DFT results

| crystal | symmetry | theory | energy of formation [eV/atom] |
|---|---|---|---|
| Sc₂ZrGaC | P4/mmm | r²SCAN | -0.8 |
| LaTiP₂ | R3̄m | GGA-PBEsol | -1.3 |
| HgZn₂SeTe₂ | Imm2 | BEEF-vdW | -0.4 |
| BaMg4Pb2Si | P4/mmm | r²SCAN | -0.3 |